First-principles data

Formula & Symmetry & Case & Theory & Remark & Result \\
\hline
gaseous Fe(CO)3(CNMe) & - & name: tricarbonyl(methyl isocyanide)iron & binary-encounter-Bethe (BEB) theory on Hartree-Fock orbitals with an ωB97M-V threshold & not checked against measurements; Hartree-Fock's electronic state may differ from DFT's; a ground state's spin is unsure & total ionisation cross section σ$_{ion}$ for 8 eV electrons 0.263 Å²; total ionisation cross section σ$_{ion}$ for 10 eV electrons 0.717 Å²; total ionisation cross section σ$_{ion}$ for 12 eV electrons 1.15 Å²; total ionisation cross section σ$_{ion}$ for 15 eV electrons 1.83 Å²; total ionisation cross section σ$_{ion}$ for 20 eV electrons 4.17 Å²; total ionisation cross section σ$_{ion}$ for 30 eV electrons 9.16 Å² \\
InGaZnO$_{4}$ (amorphous) & - & O atom (bonded to 2 Ga and 1 Zn; 2.80 Å from the defect) at an O vacancy holding one H (charge -1; as H on metal; the missing O was bonded to 1 Ga and 2 Zn; nearest metals Ga at 1.8 Å, Zn at 2.1 Å, In at 2.5 Å, Zn at 3.0 Å and Zn at 3.4 Å) & LAK on r²SCAN geometries & such values missed their lab check; a learned potential made the glass; metals trap two of the electrons, and in HSE06 such forms are almost never as stable as charge +1; includes a lasting rearrangement of the glass; the sign means little, as η is near 1 & ¹⁷O C_Q 3.30 MHz \\
adsorbate-free Co(0001) & - & In atom (in CH3In; bonded to C, and to 3 Co of the surface) of reacted InMe3 (split into CH3In (on Co) and 2 × CH3 (on Co)), adsorbate coverage of 1.19 per nm² & PBEsol ΔSCF on r²SCAN+rVV10 geometries & its lab check passed, but had no case like this; its calibration, in a metal, may not carry over; other products may be lower & BE(In 3d5/2) relative to the Fermi edge with single-line experimental calibration 443.97 eV \\
Sc2Ir5SiB2 & P4/mbm & r2SCAN structure & LAK & - & a-axis ρ₀λ figure of merit in the constant-mean-free-path approximation 63.3 ×10⁻¹⁶ Ω m²; ρλ along the c axis at constant λ 10.1 ×10⁻¹⁶ Ω m²; resistivity scaling figure of merit ρλ (constant-λ approximation, from orientation-averaged σ) 23.0 ×10⁻¹⁶ Ω m² \\
gaseous Ga(AsH3)⁻ & - & triplet, anion of: (arsine)gallium & ωB97X-D3(BJ) & - & zero-point energy correction 0.594 eV; lowest normal-mode frequency (harmonic) 129 cm⁻¹; highest harmonic vibrational frequency 2101 cm⁻¹ \\
the reaction CH2CO* + O* → CHCO* + OH* on Rh(111) & - & - & rev-vdW-DF2 & a lower path, on which other bonds change too, may exist & stretched C-H bond length in the TS geometry (bond breaking) 1.44 Å; r(H···O) of the newly forming bond in the transition structure 1.32 Å; imaginary frequency of the transition state (magnitude, rigid slab) 1590 cm⁻¹; net Bader charge on the adsorbate in the activated complex -0.92 e; ZPVE correction to the forward barrier height -0.17 eV \\
the second transition state in the aqueous cleavage of the Si-O bond of Si(OH)3-OSiH3 (a cluster model of SiO2) by water (helped by NH4⁺) & - & 3 further explicit waters, etchant at 1 mol/L, associative path; at this point: H transfer & ωB97M-V/SMD//B3LYP-D4 & - & Si-O Wiberg bond order (bond to the leaving group) 0.42; intrinsic atomic orbital partial charge on the central silicon atom 1.87 e; IAO charge on the leaving O -0.91 e \\
reaction Sc(Cp)* → Sc(cyclo[CCHCHCHCH])* + H* on Al/Sc-terminated Al3Sc(111) precovered with 13.8 Al per nm² & - & cell cross-section 1.16 nm^2 & harmonic transition-state theory on optB88-vdW//rev-vdW-DF2 & the same calculation in rev-vdW-DF2 missed its lab check on clean surfaces' barriers & decadic logarithm of the forward rate coefficient in s⁻¹ at 200 °C -3.6; decadic logarithm of the forward rate coefficient in s⁻¹ at 300 °C -0.8; decadic logarithm of the forward rate coefficient in s⁻¹ at 400 °C 1.2 \\
purple plague (AuAl$_{2}$) & Fm-3m & r2SCAN lattice parameters and atomic positions & DFT-PBEsol & - & ρ₀λ product (constant mean free path approximation) 10.1 ×10⁻¹⁶ Ω m² \\
the reactant complex of the gas-phase abstraction RhCl3 + SiCl3 → RhCl2 + SiCl4 & - & doublet & ωB97X-D3(BJ) & a ground state's spin is unsure & entropy change from the isolated reactants at 298 K and 1 bar -174.9 J/(mol K) \\
bare monoclinic HfO2(-111) & - & ordered monolayer of the sulfonic acid C6H6O3S (R-SO3H → RSO3* + H*, R = phenyl, H* on a surface anion), 2.29 molecules per nm², 1 per cell & optB88-vdW on rev-vdW-DF2 geometries & this kind of calculation missed its lab check; such changes were mostly too negative & coating-induced vacuum level shift without band bending -0.46 eV \\
gaseous SbH2(SiMe3) & - & - & PBE0-D3(BJ) & - & Sb-H bond distance, center to ligand 1.710 Å; Sb-Si bond distance, center to ligand 2.587 Å; q$_{IAO}$ of the central Sb 0.09 e; QTAIM atomic charge q(Sb) at the central atom 0.47 e \\